LDA predicts that NiP2 (Pnnm) has a near-Fermi-level density of states (DOS, window half-width ≈ 0.2 eV) of 0.238 states/eV per atom.
optPBE-vdW predicts that GePb₅C₂ (R3m) has a near-Fermi-level density of states (DOS, window half-width ≈ 0.2 eV) of 0.346 states/eV per atom.